Calculated properties

With HSEsol, we obtain for a (100) slab of GaInAu$_{3}$Sb (space group P2$_{1}$/m, No. 11) (d$_{slab}$ = 7.7 Å) (remark: doubtful: the k-mesh, or the interpolation on it, may be too coarse) an electron work function of 4.41 eV. Calculations on a freestanding sheet of SnIrSe$_{4}$ (space group C2/m, No. 12) (4L) with r2SCAN+D3(BJ)-ATM yield an electron work function of 5.95 eV. With r2SCAN, we obtain for a (101) slab of Sn$_{4}$AuPt (space group P4/mmm, No. 123) (d$_{slab}$ = 11.4 Å) a surface energy of 0.44 J/m2. Calculations on substitutional zirconium on the tantalum site (site 2 of 2) in Ru$_{6}$NbTa$_{2}$Ti$_{3}$ (space group P4mm, No. 99) (1 out of 4) with TM yield a DOS within ~0.4 eV of E$_{F}$ of 0.938 states/eV per atom. With LDA+U, we obtain for substitutional phosphorus on the oxygen site (site 1 of 3) in USeO$_{5}$ (space group P2$_{1}$/m, No. 11) (1 out of 20) (remark: doubtful) a calculated largest gap near E$_{F}$ of 1.031 eV. With r2SCAN, we obtain for the neutral gold vacancy (next to 4 Al, 6 Au, 1 Mg and 3 Sc) in Al$_{2}$Au$_{4}$ScMg (space group R$\bar{3}$m, No. 166) (32-site supercell, all Δμ = 0 relative to the elemental phases) a formation energy of 0.78 eV. With PBEsol, we obtain for the (11-20) surface of MgLaNi2Si2 (space group P-3m1) (8.2 Å film) an electron work function of 3.88 eV. Calculations on substitutional palladium on the tantalum site in cubic TaKO$_{3}$ (1 out of 7) with PBEsol (remark: doubtful) yield a total spin moment per cell of 0.165 μ_B and a maximum spin magnetic moment on a single atom of 0.009 μ_B. With HSE12s, we obtain for a (101) slab of PdSr$_{2}$ (space group I4/mcm, No. 140) (d$_{slab}$ = 7.6 Å) a calculated band gap E$_{g}$ of 0.00 eV. Calculations on substitutional selenium on the oxygen site (site 3 of 3) in WPO$_{5}$ (space group C2/c, No. 15) (1 out of 20) with HSE06 (remark: doubtful: the average over energy may be far from the value at the Fermi level itself, and can even change the other way) yield a DOS within ~0.4 eV of E$_{F}$ of 0.233 states/eV per atom. With rev-vdW-DF2, we obtain for a freestanding sheet of GeI$_{2}$ (space group P6$_{3}$mc, No. 186) (4L) a cleaving energy of 0.21 J/m2. Calculations on the (110) surface of IrPdSi2 (space group P21/m) (8.8 Å film) with PBEsol yield an electron work function of 4.78 eV. Calculations on PbCdO$_{3}$ (space group R$\bar{3}$, No. 148) with r2SCAN yield an a-axis length of 5.679 Å and a c lattice constant of 15.03 Å. With r2SCAN+rVV10, we obtain for Cu substituting for Pt (10-fold site) in ZrPt7Ge2 (space group Fmmm) (1 in 21) a DOS within ~0.4 eV of E$_{F}$ of 0.284 states/eV per atom. With BEEF-vdW, we obtain for a (010) slab of Zn$_{2}$MgO$_{3}$ (space group Cc, No. 9) (d$_{slab}$ = 9.6 Å) an ionisation energy of 5.87 eV. Calculations on a sheet of WSTe (space group P63mc) (2 layers) with HSE06@PBE yield a calculated direct band gap of 0.961 eV. With r2SCAN, we obtain for a neutral hydrogen interstitial defect in Au$_{4}$Ni$_{3}$ (space group I4/mmm, No. 139) (nickel-rich, 35 atoms/cell) (remark: doubtful) a formation energy of 0.01 eV. Calculations on a (101) slab of FeCo$_{2}$ (space group I4/mcm, No. 140) (d$_{slab}$ = 6.8 Å) with TASK yield a DOS within ~0.2 eV of E$_{F}$ of 0.794 states/eV per atom, a DOS spin polarization near E$_{F}$ of -67.13 % and a maximum spin magnetic moment on a single atom of 3.174 μ_B. Calculations on a neutral Sb vacancy in Pd3Sb2S2 (space group I213) (28-atom cell, from the pure elements) with WC (remark: doubtful: it includes the strain energy of another functional's geometry) yield a formation energy of 1.10 eV. Calculations on the neutral lanthanum vacancy in YLa$_{2}$Sb$_{2}$ (space group P4/mbm, No. 127) (30-site supercell, all Δμ = 0 relative to the elemental phases) with optB88-vdW (remark: doubtful: it includes the strain energy of another functional's geometry) yield a formation energy of 2.14 eV. Calculations on Pt substituting for Ga in Ti2GaC MAX phase (space group P63/mmc) (1 in 8) with SevenNet-l3i5 (machine-learned potential) yield a substitution energy of -0.38 eV. With r2SCAN, we obtain for a (10$\bar{1}$0) slab of Cu$_{2}$RhSc$_{3}$ (space group P$\bar{3}$m1, No. 164) (d$_{slab}$ = 11.8 Å) a mean NN distance of 2.686 Å, a distance between the top and bottom atomic planes of the slab of 10.52 Å and a minimum atomic pair distance r$_{min}$ of 2.551 Å. With PBEsol, we obtain for Mg2CdHgTe4 (space group Amm2) a calculated largest gap near E$_{F}$ of 0.823 eV and a calculated HOMO-LUMO energy gap ΔE$_{HL}$ of 0.823 eV. Calculations on substitutional cadmium on the bismuth site in Bi$_{2}$O$_{2}$Se (space group I4/mmm, No. 139) (1 out of 10) with r2SCAN yield an a-axis length of 3.878 Å, a c lattice constant of 12.41 Å, a ⟨d⟩ from the doped site to its 4 NNs of 2.404 Å and a lattice volume change on a per-atom basis of 0.274 %. Calculations on Mg2SnO4 (space group Pbam) with r2SCAN yield a volume per atom of 11.1 A^3/atom. With LDA, we obtain for RuZr$_{5}$ (space group P4/mmm, No. 123) a DOS within ~0.2 eV of E$_{F}$ of 1.067 states/eV per atom. Calculations on a (001) slab of Pb$_{2}$RuSrO$_{6}$ (space group P2$_{1}$/c, No. 14) (d$_{slab}$ = 8.3 Å) with r2SCAN yield a magnetization M of 0.10 μB per atom. With PBEsol, we obtain for Ag substituting for In in Zr3ZnIn2 (space group P4/mmm) (1 in 18) a substitution energy of 0.51 eV. With r2SCAN+SOC, we obtain for a neutral selenium-on-tellurium antisite in a sheet of Zr$_{2}$Se$_{3}$Te (36-site supercell, all Δμ = 0 relative to the elemental phases) (remark: doubtful: it includes the strain energy of another functional's geometry) a formation energy of -0.79 eV. Calculations on a neutral Br vacancy (next to 3 V) in a sheet of V2CdBr6 (27-atom cell, from the pure elements) with r2SCAN (remark: not the ground state) yield a formation energy of 3.92 eV. With BLYP+U, we obtain for substitutional manganese on the thallium site (9-fold site) in FeTl$_{3}$Cl$_{5}$ (space group Fmmm, No. 69) (1 out of 12) a total spin moment per cell of 20 μ_B and a maximum spin magnetic moment on a single atom of 4.496 μ_B. Calculations on a neutral Au vacancy in La2Rh3Au (space group R-3m) (24-atom cell) with LDA yield a DOS within ~0.4 eV of E$_{F}$ of 0.768 states/eV per atom.